Simulation summary

- bare Mo(110), surface Mo atom (bonded to 10 Mo, and to N of the adsorbate; 0.1 Å above the adsorbate-free surface's top heavy atom) beside intact adsorbed HNEtMe, coverage 0.89 per nm²: RPBE ΔSCF on r2SCAN+rVV10 geometries (remark: its lab check passed, but had no case like this) Mo 3d5/2 binding energy (referenced to the Fermi level, calibrated to one measured line) 227.80 eV, Mo 3d5/2 relative binding energy (substrate line set to zero) -0.09 eV
- V substituted at the W position in non-crystalline W2C, averaged over sites: r2SCAN (remark: not checked against measurements; a learned potential made the glass; sites were chosen for an easy hop of the host's atom) defect-pair binding energy with a neighbouring V_W (positive: attractive, negative: repulsive) -0.09 eV, hopping barrier to a neighbouring vacant W site 0.61 eV, activation energy offset from tungsten self-diffusion by vacancy hopping (migration energy difference minus vacancy binding energy) -0.14 eV
- layered hexagonal (held flat) GaN with Zn on 16.7% of the cation sites and Ti on 16.7% of the cation sites, clamped to the wurtzite phase's (0001) plane at 0% biaxial strain, one quasi-random Ga32Zn8Ti8N48 cell: PBEsol (remark: not checked against measurements) total energy relative to the wurtzite-structure film 385.1 meV per formula unit
- rhodium aluminide in Pm-3m, Br_i, p(Br2) = 1 bar, compound formation neglected: PBEsol on rescaled r2SCAN geometries (remark: not checked against measurements; the small cell strains the interstitial, raising its energy) log10 of the equilibrium concentration of dissolved Br in atoms per host atom at 100 °C -122.9, log10 of the equilibrium concentration of dissolved Br in atoms per host atom at 400 °C -70.0, log10 of the equilibrium concentration of dissolved Br in atoms per host atom at 800 °C -45.5
- isolated Ta adatom on Ir(111) under 3% biaxial tensile strain: r2SCAN+rVV10 nearest-neighbor Ir distance at the lowest-energy site 2.39 angstrom, vertical distance above the outermost atom of the clean surface, at the minimum-energy site 1.67 angstrom, Bader charge at the most stable site 1.25 e, absolute value of the Hirshfeld-projected spin moment on the adatom, most stable site 0.00 μ_B
- titanium trialuminide in I4/mmm, Br_i, Br_Al plus the kicked-out Al atom, p_HBr = p_H2 = 1 bar, competing compounds not considered: r2SCAN+rVV10 on rescaled r2SCAN geometries (remark: not checked against measurements) log10 of the equilibrium concentration of dissolved Br in atoms per host atom at 100 °C -72.8, log10 of the equilibrium concentration of dissolved Br in atoms per host atom at 400 °C -42.4, log10 of the equilibrium concentration of dissolved Br in atoms per host atom at 800 °C -28.2
- the reaction H2* → 2 H* on Si-terminated tetragonal WSi2(112) precovered with 12.1 O per nm², 1.24 nm² cell: harmonic transition-state theory on RPBE//rev-vdW-DF2 (remark: the barrier may be too high, as the path starts above the reactants' lowest state; the surface itself rearranges; the layer rearranges into a higher form than its reference, and a lower one may exist; may include a further rebuilding of the surface) log10 of the unblocked reaction probability per gas-surface encounter at 300 °C (no blocking by the layer) -11.7
- bare monoclinic HfO2(-111), surface Hf atom (bonded to 6 O, and to S of the adsorbate; 1.1 Å below the adsorbate-free surface's top heavy atom) beside intact adsorbed MeSH, coverage 0.76 per nm²: HSE06 ΔSCF on r2SCAN+rVV10 geometries (remark: its lab check passed, but had no case like this; its calibration, in a metal, may not carry over; at best metastable, as a reacted form is lower; less sure for a transition metal in a compound) BE(Hf 4f7/2) relative to E_vac of the surface prior to adsorption (single-line experimental calibration) 21.72 eV